underdense amorphous InGaZnO4 of density 5.24 g/cm³, Zn atom (bonded to 4 O; 3.46 Å from the defect) at an O vacancy (charge +2; the missing O was bonded to 1 In and 2 Ga; nearest metals Ga at 1.9 Å, Ga at 2.2 Å, In at 2.7 Å, Ga at 3.2 Å and Zn at 3.5 Å) | r²SCAN (remark: such values missed their lab check; a learned potential made the glass) | quadrupole coupling C_Q of ⁶⁷Zn 22.7 MHz | field-gradient asymmetry η 0.39
dried amorphous SiO2 surface exposing strained Si sites (free OH density 1.4 nm⁻²), reaction Si3H8 → SiH(SiH3)2* + H* (opening one of the surface's Si-O bonds), 1.45 nm² cell | r²SCAN+rVV10 (remark: one patch of a glass that a learned potential made; the slab has a lower form) | Si-O distance at the transition state (a bond that the reaction forms) 2.10 Å | H-Si distance at the transition state (a bond that the reaction forms) 1.60 Å | Si-H distance at the transition state (a bond that the reaction breaks) 1.66 Å | O-Si distance at the transition state (a bond that the reaction breaks) 1.87 Å | lower bound on the transition state's imaginary frequency 165 cm-1 | zero-point correction to the transition-state energy (relative to the separated reactants) 0.07 eV
HCOOH + F → HCOO + HF reaction with all species adsorbed on Mo(321) | harmonic transition-state theory on r²SCAN+rVV10//rev-vdW-DF2 (remark: the same calculation in rev-vdW-DF2 missed its lab check on barriers) | log10 of the forward rate constant in s⁻¹ (200 °C, per site at unit coverages) 4.4 | log10 of the forward rate constant in s⁻¹ (300 °C, per site at unit coverages) 5.8 | log10 of the forward rate constant in s⁻¹ (400 °C, per site at unit coverages) 6.8 | log10 of the backward rate constant in s⁻¹ (300 °C, per site at unit coverages) 12.0
elementary step OH* + * → H* + O* on Ru(0001) with 7.9 O/nm² pre-adsorbed, 1.02 nm² cell | RPBE//rev-vdW-DF2 (remark: not checked against measurements) | reaction energy (each species adsorbed separately) 0.13 eV
amorphous HfO2 surface at a coverage of 6.7 OH per nm², C atom (in CHO2; bonded to H and 2 O) of reacted HCOOH (split into CHO2 (on Hf) and H (on O)), coverage 0.84 per nm² | PBEsol ΔSCF on r²SCAN+rVV10 geometries (remark: not checked against measurements; one small patch, and a learned potential made the glass; other products may be lower; less sure, as electrons probably drifted into a level that the hole pulls down) | core-level C 1s binding-energy shift (relative to C bonded to H and 2 O in gaseous HCOOH) -2.85 eV
amorphous 1:3:2 indium-gallium-zinc oxide, O atom (neighbours Ga at 1.82 Å (which has 4 O), Ga at 1.87 Å (5 O), Zn at 2.01 Å (5 O); 3.31 Å from the defect) at an O vacancy (charge +2; the missing O was bonded to 1 In, 1 Ga and 1 Zn; nearest metals In at 2.4 Å, Zn at 2.4 Å, Ga at 3.2 Å, Ga at 3.3 Å and In at 3.4 Å), 1 eV broadening, energy scale calibrated to ZnO's measured peak | r²SCAN with a full core hole (remark: not checked against measurements; a learned potential made the glass; includes a lasting rearrangement of the glass) | peak cross-section of the O K-edge absorption (1st of 3 peaks) 1.02 Mb | peak cross-section of the O K-edge absorption (2nd of 3 peaks) 0.93 Mb | peak cross-section of the O K-edge absorption (3rd of 3 peaks) 0.81 Mb